Computed values

compound, symmetry, system, theory, remark, result
rhombohedral Mo2TiSi2C5, No. 160, "tantalum substituting for titanium (TaTi), 1 in 4", DFT (PBEsol), -, DOS within ~0.4 eV of EF 0.367 states/eV per atom
triclinic Sn2Pb4S3Se3, No. 1, "bismuth substituting for tin (BiSn) (next to 2 S and 4 Se), 1 in 4", DFT (PBEsol), -, calculated highest occupied to lowest unoccupied eigenvalue gap 0.000 eV
rhombohedral TiHfC2, No. 160, "nitrogen substituting for carbon (NC) (site 8 of 8), 12.5% N", r2SCAN meta-GGA, -, lattice parameter a 3.178 Å; c 61.74 Å; mean dopant–neighbour distance over the 6 closest atoms 2.303 Å; change in average atomic volume -0.747 %
monoclinic Sc4SiAsS2, No. 10, "neutral arsenic-on-sulfur antisite defect (AsS) (site 2 of 2), 32-atom cell", DFT-LDA, -, DOS within ~0.4 eV of EF 0.268 states/eV per atom
YMnFeGe2, I-4m2, "(100) surface, 5.8 Å film", r2SCAN+rVV10, -, WF 4.0 eV
rhombohedral Al4CuNi2, No. 160, -, r2SCAN+rVV10, -, calculated E_gap 0.0 eV
monoclinic TiCsTe2, No. 15, -, r2SCAN+rVV10, doubtful, average electron effective mass 1.75 m0
trigonal NbAlCN, No. 156, "boron substituting for carbon (BC), 1 in 9", r2SCAN+D3(BJ)-ATM, -, substitution energy 0.9 eV